Calculated properties

PBEsol gives wurtzite AlN co-doped with In (4.17% of cation sites) and Lu (4.17% of cation sites) (zero stress, single Al<sub>44</sub>In<sub>2</sub>Lu<sub>2</sub>N<sub>48</sub> SQS, monodomain state) (remark: not checked against measurements) an e33 piezoelectric coefficient of 1.62 C m⁻², an e31 piezoelectric coefficient of -0.65 C m⁻², an e15 piezoelectric coefficient of -0.34 C m⁻² and an effective thin-film piezoelectric coefficient e<sub>31</sub>,f of -1.20 C m⁻².
PBEsol on HSE06 geometries predicts that a defect pair of interstitial hydrogen and a vacancy (H<sub>i</sub>–V<sub>C</sub>) in carbon (space group No. 227) (charge 0, spin 3/2, about C3v symmetry, nucleus: C with 4 C at 1.49 to 1.55 Å, 1.49 Å from the atom with the most spin, mean of 3 alike) (remark: a state with opposed spins is lower; not HSE06's ground state) has an A<sub>iso</sub>(¹³C) of -5.60 MHz, a dipolar part of the ¹³C hyperfine interaction, (A∥ − A<sub>iso</sub>)/2 of 1.05 MHz and a site spin magnetisation (Voronoi-cell integration) of 0.015 electrons.
r²SCAN + a Boltzmann size-effect model gives fluorite-type nickel disilicide ((111) single crystal, in-plane transport perpendicular to [10-1], fully diffuse surface scattering (p = 0)) (remark: not checked against measurements; its bulk resistivity comes from a calculation that missed its lab check) a thin-film resistivity at 295 K and 5 nm thickness of 28.6 μΩ-cm, a thin-film resistivity at 295 K and 10 nm thickness of 20.2 μΩ-cm and a thin-film resistivity at 295 K and 20 nm thickness of 15.7 μΩ-cm.
PBEsol + Boltzmann transport gives I4/mmm Pt2Si(112) with a flat, clean surface ((1×1) surface cell) (remark: the same calculation in r2SCAN missed its lab check on pure metals) a 1 − p, with p the Fuchs specularity parameter (0 for specular reflection) of 0.750, a ⟨Δρ·d⟩ per surface, average over current directions, thick film of 22.64 μΩ cm nm, a resistivity increase due to surface scattering times film thickness, per surface, for thick films carrying current along [11-1] of 19.58 μΩ cm nm, a resistivity increase due to surface scattering times film thickness, per surface, for thick films carrying current along [1-10] of 25.69 μΩ cm nm, a degree of diffuse electron scattering 1 - p without relaxation (0 when purely specular) of 0.766 and a Δρ·d per surface, thick-film limit, p = 0 of 30.19 μΩ cm nm.
ωB97M-V/SMD//B3LYP-D4 predicts that the second intermediate in the aqueous cleavage of the Si-O bond of SiF3-OSi(NH2)3 (a cluster model of silicon oxynitride) by water (helped by H3PO4) (3 further explicit waters, etchant at 1 mol/L, associative path; at this point: adduct) has a Wiberg bond order (WBO) of the silicon–oxygen bond to the leaving group of 0.53, an IAO charge on the central Si atom of 1.96 e and an IAO-derived partial atomic charge on the O being displaced of -1.00 e.
PBEsol ΔSCF on r²SCAN+rVV10 geometries gives a surface Hf atom (bonded to 7 O; 1.8 Å below the adsorbate-free surface's top heavy atom) beside intact adsorbed Hf(OMe)4 on hydroxylated monoclinic HfO<sub>2</sub>(-111) surface (2.3 terminal OH/nm², 2.3 bridging OH/nm²) (surface coverage 0.76 nm⁻²) (remark: its lab check passed, but had no case like this; its calibration, in a metal, may not carry over; a bond of the surface opens; less sure for a transition metal in a compound) a Hf 4f7/2 BE (vs. E<sub>vac</sub> of the adsorbate-free surface, one-point calibration to experiment) of 20.98 eV.
r²SCAN + Boltzmann transport with a constant mean free path gives NaCl-type yttrium monosulfide (relaxed using the r2SCAN functional) (remark: this method missed its lab check) an ordinary Hall coefficient R<sub>0</sub> in the weak-field limit at 295 K (negative for electron-like carriers) of -2.10 ×10⁻¹⁰ m³/C.
HSE06 gives an H atom in an interstitial position near the boundary between nitrided SiO<sub>2</sub> and 4H-SiC polar faces (1.0 Å into the 4H-SiC from interface 1, the Si face, (0001), of 4H-SiC against nitrided SiO2, bonded to 1 C + 1 Si at charge +1, bonded to 2 Si at charge -1) (remark: one site in one model; a metastable level; its depth differs with its charge; this method missed its lab check; includes rebonding) an E<sub>vert</sub>(-1 → 0) − E<sub>V</sub> in 4H-SiC of 0.52 eV, an E<sub>relax</sub> after vertical transition (-1 → 0) of 1.18 eV and an offset ΔQ of the potential energy minima in the configuration coordinate diagram, 0/-1 of 5.2 amu^½ Å.
r²SCAN + T-matrix and Boltzmann transport gives sulfur replacing oxygen (S<sub>O</sub>) in c-indium(III) oxide (with 1 × 10²⁰ cm⁻³ of charge-neutral defects) (remark: this method missed its lab check) a phonon heat conductivity at a temperature of 200 K of 19.7 W m-1 K-1, a phonon heat conductivity at a temperature of 400 K of 8.96 W m-1 K-1 and a phonon heat conductivity at a temperature of 600 K of 6.05 W m-1 K-1.
transition-state theory on optB88-vdW//r²SCAN+rVV10 gives the reaction O-H* + AsH3 → O-AsH2* + H2 on a-Al<sub>2</sub>O<sub>3</sub> (7.2 OH/nm²) (1.11 nm² supercell, gas pressure 10 Pa) (remark: r2SCAN+rVV10 missed its lab check on sticking probabilities; a lower path may exist; one patch of a glass that a learned potential made; the slab has a lower form) an E<sub>a</sub>(from adsorbed state, 250 °C) in the Arrhenius rate law of 1.66 eV, a lg(k/s⁻¹) for the reaction starting from the adsorbed state, 250 °C of -4.9 and a log10 of the fraction of impinging molecules that react at 250 °C of -16.9.
r²SCAN + spin-orbit coupling gives Sn<sub>3</sub>Au<sub>3</sub>K (space group No. 59) (crystal structure from r²SCAN, cell edges a, b, c in order of increasing length) an a-axis ρ₀λ figure of merit in the constant-mean-free-path approximation of 18.3 ×10⁻¹⁶ Ω m², a product of bulk resistivity and electron mean free path for current along b, with constant mean free path of 30.0 ×10⁻¹⁶ Ω m², a resistivity–mean free path product for transport along c, constant-λ approximation of 19.8 ×10⁻¹⁶ Ω m² and a product of bulk resistivity and electron mean free path ρ<sub>0λ</sub> (constant λ, conductivity averaged over directions) of 21.6 ×10⁻¹⁶ Ω m².
r²SCAN+rVV10 gives an isolated Ir adatom at an Zn-alloyed A-type step edge on Ir(111) (Zn in alternate edge sites) (remark: the adatom is metastable, as it's lower once it enters or rearranges the surface; the added element's arrangement is assumed) a step-foot site energy referenced to the terrace of -1.501 eV.
r²SCAN predicts that an O atom (bonded to 2 Ga and 1 Zn; 2.91 Å from the defect) at an O vacancy holding one H (charge -1; as H on metal; the missing O was bonded to 2 In and 2 Zn; nearest metals In at 1.7 Å, Zn at 1.8 Å, In at 2.1 Å, Zn at 2.3 Å and Ga at 3.4 Å) in low-density a-InGaZnO<sub>4</sub> (ρ = 5.24 g/cm³) (remark: not checked against measurements; a learned potential made the glass; it may ionize in a larger cell; metals trap two of the electrons, and in HSE06 such forms are almost never as stable as charge +1; without the cell's charged background, about 0.2 eV higher per unit of positive charge; with the core hole its sign may differ) has an O 1s binding energy shift without final-state effects, relative to the O average in the defect-free film of -0.85 eV and an initial-state oxygen 1s core-electron binding energy minus that of the same atom without the defect of -0.24 eV.
a collision-limit estimate on ωB97M-V//PBE0-D3(BJ) gives the gas-phase reaction SnMe3(acac) → SnMe3 + acac (acac: acetylacetonato) (remark: not checked against measurements) a log10(k∞,max/s⁻¹) at 200 °C of -15.3, a log10(k∞,max/s⁻¹) at 300 °C of -9.2 and a log10(k∞,max/s⁻¹) at 400 °C of -4.9.
LAK on r²SCAN geometries predicts that a Zn atom (neighbours O at 1.89, 2.01, 2.07 and 2.14 Å; nearest metal Zn at 2.79 Å; 2.21 Å from the defect) at an O vacancy (charge +1; the missing O was bonded to 2 Ga and 1 Zn; nearest metals Ga at 1.7 Å, Ga at 1.7 Å, Zn at 2.2 Å, Zn at 2.7 Å and Zn at 3.6 Å) in gallium zinc oxide (amorphous, 1 Ga per 2 Zn) (remark: not checked against measurements; a learned potential made the glass; the isotropic part lacks core polarization; this form is never the stable one in HSE06) has a Fermi contact term a<sub>iso</sub> for ⁶⁷Zn of -9.5 MHz, a ⁶⁷Zn hyperfine coupling A<sub>xx</sub> (smallest-magnitude principal value) of -6.8 MHz, a ⁶⁷Zn hyperfine coupling A<sub>yy</sub> (intermediate-magnitude principal value) of -9.9 MHz and a largest-magnitude ⁶⁷Zn A-tensor principal component of -11.7 MHz.
DD-PBE0 predicts that V_OH defect (one H inside an O vacancy) in a-In-Ga-Zn-O with In:Ga:Zn = 3:2:1 (E<sub>F</sub> at the CBM, chemical potentials referenced to ½O<sub>2</sub> and ½H<sub>2</sub>) (remark: a learned potential made the glass; not checked against measurements; some of its traps are shallow in r2SCAN, and may ionise in a larger cell) has a formation energy standard deviation among defect sites, charge -1 of 0.44 eV.